First-principles data

When Cd₂ZnSe₃ (Cmc2₁) is calculated with HSE06, the a-axis lattice constant is 4.221 Å, the cell length b is 22.14 Å, the c-axis length is 6.916 Å, the ρ_calc is 5.416 g cm⁻³, the average nearest-neighbor distance is 2.562 Å and the smallest interatomic separation is 2.468 Å.